Simulation summary

crystal; space group; theory; remark; result
RbHgIrF6; No. 149; r²SCAN shifted to the HSE06 gap with spin–orbit coupling; -; "calculated absorption edge offset above Eg 0.16 eV; optical absorption edge at 10 μm⁻¹ (direct transitions only) 2.26 eV"
Ca2YPaSb4; No. 10; r²SCAN+rVV10 shifted to the HSE06 gap; -; "calculated absorption edge offset above Eg 0.26 eV; optical absorption edge at 10 μm⁻¹ (direct transitions only) 1.16 eV; optical absorption coefficient for vertical transitions at a wavelength of 589 nm 45 per μm; ideal solar conversion efficiency of a 0.5 micron thick PV cell without phonon-assisted absorption 8.9 %"
Rb3Pm3PaS8; No. 166; r²SCAN+rVV10 shifted to the HSE06 gap; 4f levels left out; "calculated absorption edge offset above Eg 0.25 eV; optical absorption edge at 10 μm⁻¹ (direct transitions only) 4.52 eV; optical absorption coefficient for vertical transitions at a wavelength of 589 nm 4.0 per μm; ideal solar conversion efficiency of a 0.5 micron thick PV cell without phonon-assisted absorption 16.8 %"
Ba2AgP; No. 166; r²SCAN+rVV10 shifted to the HSE06 gap; -; "calculated absorption edge offset above Eg 0.15 eV; optical absorption edge at 10 μm⁻¹ (direct transitions only) 1.79 eV; optical absorption coefficient for vertical transitions at a wavelength of 589 nm 22 per μm; ideal solar conversion efficiency of a 0.5 micron thick PV cell without phonon-assisted absorption 27.5 %"
Cs5AuO2(CO3); Pmm2; r²SCAN+rVV10 shifted to the HSE06 gap; -; "calculated absorption edge offset above Eg 0.64 eV; optical absorption edge at 10 μm⁻¹ (direct transitions only) 5.16 eV; optical absorption coefficient for vertical transitions at a wavelength of 589 nm 0.00 per μm; ideal solar conversion efficiency of a 0.5 micron thick PV cell without phonon-assisted absorption 4.3 %"
yttrium oxytelluride (Y2O2Te); No. 194; r²SCAN shifted to the HSE06 gap; -; "calculated absorption edge offset above Eg 0.81 eV; optical absorption edge at 10 μm⁻¹ (direct transitions only) 3.53 eV; optical absorption coefficient for vertical transitions at a wavelength of 589 nm 0.58 per μm; ideal solar conversion efficiency of a 0.5 micron thick PV cell without phonon-assisted absorption 12.5 %"
CsCu2Sc3Se6; No. 12; r²SCAN shifted to the HSE06 gap; -; "calculated absorption edge offset above Eg 0.47 eV; optical absorption edge at 10 μm⁻¹ (direct transitions only) 2.41 eV; optical absorption coefficient for vertical transitions at a wavelength of 589 nm 4.7 per μm; ideal solar conversion efficiency of a 0.5 micron thick PV cell without phonon-assisted absorption 17.6 %"
Li4CrVTe2O12; No. 1; r²SCAN shifted to the HSE06 gap; -; "calculated absorption edge offset above Eg 0.18 eV; optical absorption edge at 10 μm⁻¹ (direct transitions only) 2.34 eV; optical absorption coefficient for vertical transitions at a wavelength of 589 nm 1.2 per μm; ideal solar conversion efficiency of a 0.5 micron thick PV cell without phonon-assisted absorption 18.1 %"
Ba3ScBi3; No. 64; r²SCAN shifted to the HSE06 gap with spin–orbit coupling; -; "calculated absorption edge offset above Eg 0.17 eV; optical absorption edge at 10 μm⁻¹ (direct transitions only) 1.59 eV; optical absorption coefficient for vertical transitions at a wavelength of 589 nm 23 per μm; ideal solar conversion efficiency of a 0.5 micron thick PV cell without phonon-assisted absorption 26.7 %"
Cs3Pm2SmTe6; C2/m; r²SCAN+rVV10 shifted to the HSE06 gap; 4f levels left out; "calculated absorption edge offset above Eg 0.76 eV; optical absorption edge at 10 μm⁻¹ (direct transitions only) 2.73 eV; optical absorption coefficient for vertical transitions at a wavelength of 589 nm 0.00 per μm; ideal solar conversion efficiency of a 0.5 micron thick PV cell without phonon-assisted absorption 6.7 %"
Li2CrV3O8; No. 15; r²SCAN+U shifted to the HSE06 gap; -; "calculated absorption edge offset above Eg 0.04 eV; optical absorption edge at 10 μm⁻¹ (direct transitions only) 1.64 eV; optical absorption coefficient for vertical transitions at a wavelength of 589 nm 31 per μm; ideal solar conversion efficiency of a 0.5 micron thick PV cell without phonon-assisted absorption 29.7 %"
RbBiSnBr6; No. 149; r²SCAN shifted to the HSE06 gap with spin–orbit coupling; -; "calculated absorption edge offset above Eg 0.22 eV; optical absorption edge at 10 μm⁻¹ (direct transitions only) 3.28 eV; optical absorption coefficient for vertical transitions at a wavelength of 589 nm 0.00 per μm; ideal solar conversion efficiency of a 0.5 micron thick PV cell without phonon-assisted absorption 8.7 %"